Calculated properties

hydroxylated α-cristobalite SiO2(101) (single silanols, 4.9 OH/nm²), C atom (in C4H11NSi; bonded to 3 H and Si) of the adsorbed product of the step O-SiMe2(NMe2)* + H → O-SiMe(NMe2)(CH2)* + H2 (earlier: SiMe2(NMe2)2 binds at O-H and loses NMe2 as HNMe2), areal coverage of 0.61 per square nanometer
functional: PBEsol ΔSCF on r2SCAN+rVV10 geometries
remark: its lab check passed, but had no case like this; the product may have lower forms
EB(C 1s) (adsorbate-free surface E_vac = 0, calibrated to one experimental line): 289.98 eV

Ru(0001) with 1 ML of H in fcc sites, C atom (in C9H24NO3Si, which has no bond to the surface; bonded to 2 H, C and Si) of reacted (3-aminopropyl)triethoxysilane (turned into C9H24NO3Si (with H from the slab, with no bond to the surface)), areal coverage of 0.63 per square nanometer
functional: RPBE ΔSCF on r2SCAN+rVV10 geometries
remark: its lab check passed, but had no case like this; other products may be lower; the hole is probably overscreened in this small cell
C 1s BE (vs. EF, one-point calibration to experiment): 285.09 eV

Mo(110), with half a layer of O in threefold hollows (2×1), C atom (in C5HF6O2; bonded to O and 2 C; one of 2 alike) of reacted hexafluoroacetylacetone (enol) (split into C5HF6O2 (on Mo) and H (on O)), coverage 0.89 per nm²
functional: PBEsol ΔSCF on r2SCAN+rVV10 geometries
remark: its lab check passed, but had no case like this; other products may be lower
C 1s BE (vs. EF, one-point calibration to experiment): 284.89 eV

hydroxylated (001) face of monoclinic-phase HfO2 bearing 7.6 bridging OH groups per square nanometer, C atom (in C8H25HfN4; bonded to 3 H and N; C-N 1.47 Å; one of 2 alike) of reacted Hf(NMe2)4 (turned into C8H25HfN4 (with H from the slab, on Hf and O)), areal coverage of 0.95 per square nanometer
functional: r2SCAN ΔSCF on r2SCAN+rVV10 geometries
remark: its lab check passed, but had no case like this; other products may be lower
EB(C 1s) (adsorbate-free surface E_vac = 0, calibrated to one experimental line): 290.01 eV

a-Al2O3 (7.2 OH/nm²), C atom (bonded to 3 H and B; C-B 1.62 Å; one of 2 alike) of intact adsorbed BMe3, areal coverage of 0.90 per square nanometer
functional: HSE06 ΔSCF on r2SCAN+rVV10 geometries
remark: its lab check passed, but had no case like this; one small patch, and a learned potential made the glass; the surface is metastable, as it has a lower form
EB(C 1s) (adsorbate-free surface E_vac = 0, calibrated to one experimental line): 288.26 eV